Calculated properties

Q: What does PBE give for RuSi2 in Fm-3m?
A: The volume per atom is 15.2 Å3/atom.

Q: What does PBE give for InGa2AsP2 in P4mm?
A: The volume per atom is 20.1 Å3/atom.

Task: estimate the PBEsol result for Co4HfZrSi3Ge in Amm2.
Answer: volume per atom 13.4 Å3/atom

Task: estimate the PBEsol result for FeTeO4F in C2/c (remark: not the ground state).
Answer: volume per atom 14.2 Å3/atom

Task: estimate the PET-OMAD-S (machine-learned potential) result for Sn2Si2Ge3C in R3m.
Answer: volume per atom 21.3 Å3/atom

Task: estimate the PBE result for CaMg3F8 in Pm-3m.
Answer: volume per atom 11.3 Å3/atom

Q: What does PET-OMat-S (machine-learned potential) give for Fe2PtNiB2 in Fmm2?
A: The volume per atom is 9.9 Å3/atom.

Task: estimate the PBE result for PbCd4Se5 in Imm2.
Answer: volume per atom 31.8 Å3/atom